First-principles data

gaseous SnF(OH), name: fluoro(hydroxo)tin
functional: ωB97X-D3(BJ)
harmonic wavenumber of normal mode 1 of 6 in order of increasing frequency: 191 cm⁻¹
harmonic wavenumber of normal mode 2 of 6 in order of increasing frequency: 457 cm⁻¹
harmonic wavenumber of normal mode 3 of 6 in order of increasing frequency: 574 cm⁻¹
harmonic wavenumber of normal mode 4 of 6 in order of increasing frequency: 635 cm⁻¹
harmonic wavenumber of normal mode 5 of 6 in order of increasing frequency: 743 cm⁻¹
harmonic wavenumber of normal mode 6 of 6 in order of increasing frequency: 3870 cm⁻¹

indium-doped Al0.67Sc0.33N, hexagonal BN-like polymorph with planarity enforced, 2.08% cation-site doping, no applied stress, one SQS realization with cell contents Al31Sc16InN48
functional: r²SCAN+rVV10
cell volume normalised by the number of cation sites: 21.98 Å^3
axial ratio c/a: 1.249

gas-phase dissociative electron attachment e⁻ + CMe4 → CH2tBu + H⁻, parent molecule: neopentane
functional: CCSD(T)//ωB97X-D3(BJ)
remark: not checked against measurements
thermochemical threshold Eth(0 K): 3.63 eV

hydrogen interstitial (H_i) in amorphous Ga-Zn oxide with Ga:Zn = 1:2, structure 7, 156 atoms per cell
functional: r²SCAN + transition-state theory
remark: a learned potential made the glass; the activation energy is too high, to judge by measurements
effective activation energy of defect diffusion, charge state +1, 100 to 400 °C: 1.39 eV
log10 of the pre-exponential factor of the diffusion coefficient in cm²/s, q = +1, from 100 to 400 °C: -1.0

surface reaction CHCHCHC_ads → CHCHC_ads + CH_ads on RuAl(100), Al termination
functional: rev-vdW-DF2
remark: not checked against measurements
ΔEr (each adsorbed species calculated separately): 0.57 eV

dissociation of adsorbed SiClI2 into adsorbed SiClI and an adsorbed I atom on Si-terminated PtSi(011) (axes b < a < c)
functional: RPBE//rev-vdW-DF2
remark: not checked against measurements; a bond is so stretched that an adsorbate may be little more than its pieces
ΔEr (each adsorbed species calculated separately): -0.33 eV

amorphous 1:3:6 indium-gallium-zinc oxide, O atom (neighbours Ga at 1.84 Å (which has 4 O), Ga at 1.87 Å (4 O), Zn at 2.01 Å (5 O)), defect-free quenched configuration #1, spectral broadening 1 eV, measured ZnO peak used as the energy calibration standard
functional: LAK with a full core hole on r²SCAN geometries
remark: not checked against measurements; a learned potential made the glass
oxygen K-edge photoabsorption cross section at peak 1 of 4: 0.85 Mb
O K-edge XAS peak cross-section (peak 2 of 4): 0.97 Mb
O K-edge NEXAFS cross section at the 3rd of 4 maxima: 0.70 Mb
peak absorption cross section σ_peak at the oxygen K edge (4th peak out of 4): 0.43 Mb

bare monoclinic ZrO2(-111), surface Zr atom (bonded to 8 O; 4.6 Å below the adsorbate-free surface's top heavy atom; one of 2 alike) beside reacted F2 (split into 2 × F (on Zr)), coverage 0.75 per nm²
functional: PBEsol ΔSCF on r²SCAN+rVV10 geometries
remark: its lab check passed, but had no case like this; other products may be lower; less sure for a transition metal in a compound
Zr 3d5/2 relative binding energy (substrate line set to zero): -0.12 eV

reaction of TiF4 with CH3OH to form Ti(CH3O)F3 and HF in the gas phase
functional: ωB97X-D3(BJ)
Ti–F interatomic distance for the bond that reacts in the first reactant: 1.74 Å
MBO(Ti–F) for the reacting bond in the first reactant: 0.98
Hirshfeld atomic charge on titanium in reactant 1: 0.84 e
R_H–O (reacting bond in reactant 2): 0.96 Å
Mayer's bond order for the reacting hydrogen-oxygen bond in the second-listed reactant: 0.98

zinc-blende SiGe (space group F-43m), Se on Si's site, an ordered alloy, charge +2, atom: Ge with 3 Si at 2.40 Å and 1 Se at 2.59 Å, 2.6 Å from the defect
functional: r²SCAN ΔSCF
remark: such values missed their lab check; one k-point can split like atoms by about 0.3 eV; less sure, as charge may have moved towards the hole
ΔEB(Ge 2p) relative to the perfect crystal: 1.12 eV
final-state contribution to the Ge 2p core-level shift relative to the perfect crystal: -0.06 eV

titanium nitride (space group Fm-3m), F_i, lowest-energy site, F coordinated by 4 Ti and 4 N
functional: r2SCAN meta-GGA
minimum F-Ti distance: 1.98 Å
minimum F-N distance: 2.12 Å
F offset from the nearest ideal N position: 1.84 Å

the gas-phase dissociation Ru(allyl) → Ru + allyl
functional: CCSD(T)//ωB97X-D3(BJ)
remark: not checked against measurements; some of this molecule's thresholds have a large triples correction; an atom's spin-orbit lowering may be too small
0 K bond dissociation energy: 2.82 eV

one Cu atom on free-standing monolayer 1H-MoS2 with two S vacancies, one in each face and as close as they can be, at 4% biaxial tension
functional: r²SCAN+rVV10
remark: this method missed its lab check
Eb at the lowest-energy site, relative to the free atom (positive = bound): 3.59 eV
transition-state energy for penetration relative to the free atom: -2.76 eV
energy at the most stable site relative to bulk Cu: 0.54 eV
energy relative to bulk Cu at the transition state for passing through: 1.38 eV
energy at the most stable site relative to an adatom on the pristine sheet: -1.34 eV
ΔETS for passing through the sheet (ref. adatom on pristine sheet): -0.50 eV

β-Si3N4(0001) with 6.0 NH2 and 6.0 NH per nm², etch step (*N)2(*NH)Si(NH2) + HF(g) → (*N)2SiF(NH2)···*NH2 (HF adding across the Si-N back bond (to *NH), with a neighbouring group of the surface as the proton's relay), 1.50 nm² cell
functional: transition-state theory on rev-vdW-DF2//r²SCAN+rVV10
remark: r2SCAN+rVV10 missed its lab check on barriers
log10 of the rate of passing over the activation barrier in s⁻¹ per available site, gas reactant at 1 Torr, 250 °C: -4.4
log10 of the rate of passing over the activation barrier in s⁻¹ per available site, gas reactant at 1 Torr, 600 °C: -1.8
log10 of the rate constant (s⁻¹) from the adsorbed state at 25 °C: -11.0
log10 of the rate constant (s⁻¹) from the adsorbed state at 250 °C: -1.0
log10 of the rate constant (s⁻¹) from the adsorbed state at 600 °C: 4.4

ordered InAs0.25P0.75 (space group P-43m), W_i, alloy with ordered site occupancies
functional: DD-RSH-CAM
remark: a lower state may be missing; spin-orbit coupling matters here, and is left out; less sure for a partly filled d or f shell; this method missed its lab check
(3+/2+) thermodynamic transition level above the valence band edge: 0.36 eV
(3+/2+) thermodynamic transition level below the conduction band edge: 0.82 eV
(2+/1+) thermodynamic transition level above the valence band edge: 0.71 eV
(2+/1+) thermodynamic transition level below the conduction band edge: 0.46 eV

PdSi(010) surface, MnP prototype, beneath a thin Al2O3 film quenched from the melt, areal atomic density of layer 51 nm⁻², 2 samples averaged, 137 Å² periodic surface cell
functional: r2SCAN meta-GGA
remark: not checked against measurements; a learned potential made the layer
k∥-conserving fraction of electron reflection: 0.44
interband reflection probability of electrons: 0.57